DFT results

Task: estimate the PBE0-D3(BJ)//ωB97X-D3(BJ) result for gaseous ZrH2Cl (name: chlorodihydridozirconium) (remark: not checked against measurements; a ground state's spin is unsure).
Answer: VDE of the anion 1.29 eV

Task: estimate the B2GP-PLYP-D3(BJ)//ωB97X-D3(BJ) result for gaseous WCl(OH) (name: chloro(hydroxo)tungsten) (remark: not checked against measurements).
Answer: VDE of the anion 1.64 eV

Task: estimate the ωB97M-V//ωB97X-D3(BJ) result for gaseous Si2H4 (name: disilene) (remark: not checked against measurements).
Answer: VDE of the anion 1.68 eV

Q: What does ωB97M-V//ωB97X-D3(BJ) give for gaseous W(CO)(N2) (name: carbonyl(dinitrogen)tungsten) (remark: not checked against measurements; spin-contaminated)?
A: The VDE of the anion is 1.49 eV.

Task: estimate the r2SCAN-D4//ωB97X-D3(BJ) result for gaseous HfBr(NMe2) (name: bromo(dimethylamido)hafnium) (remark: not checked against measurements).
Answer: VDE of the anion 0.87 eV

Q: What does B2GP-PLYP-D3(BJ)//ωB97X-D3(BJ) give for gaseous Fe(CO)4(NCMe) (name: (acetonitrile)tetracarbonyliron) (remark: not checked against measurements; spin-contaminated)?
A: The vertical photodetachment energy of the anion (loosely associated fragments) is 2.86 eV.

Q: What does CCSD(T)//ωB97X-D3(BJ) give for gaseous Co(NO) (name: nitrosylcobalt) (remark: not checked against measurements; not a one-electron transition, so may not be a spectrum's first strong band)?
A: The VDE of the anion is 1.62 eV.

Task: estimate the ωB97M-V//ωB97X-D3(BJ) result for gaseous ZrF4(NHMe2) (name: (dimethylamine)tetrafluorozirconium) (remark: not checked against measurements; the ion is at best metastable).
Answer: VDE of the anion 0.92 eV

Task: estimate the CCSD(T)//ωB97X-D3(BJ) result for gaseous TaOI2 (name: diiodooxotantalum) (remark: not checked against measurements; a ground state's spin is unsure; probably a little low, as the bonds to iodine come out too short).
Answer: VDE of the anion 2.02 eV

Q: What does B2GP-PLYP-D3(BJ)//ωB97X-D3(BJ) give for gaseous NFCl2 (name: dichlorofluoroamine) (remark: not checked against measurements; not a one-electron transition, so may not be a spectrum's first strong band)?
A: The vertical photodetachment energy of the anion (loosely associated fragments) is 3.63 eV.

Q: What does CCSD(T)//ωB97X-D3(BJ) give for gaseous PtI3 (name: platinum triiodide) (remark: not checked against measurements; includes a large, rough spin-orbit shift; probably a little low, as the bonds to iodine come out too short)?
A: The VDE of the anion is 3.88 eV.

Task: estimate the PBE0-D3(BJ)//ωB97X-D3(BJ) result for gaseous RhI4 (name: rhodium tetraiodide) (remark: not checked against measurements; a ground state's spin is unsure; probably a little low, as the bonds to iodine come out too short).
Answer: VDE of the anion 3.99 eV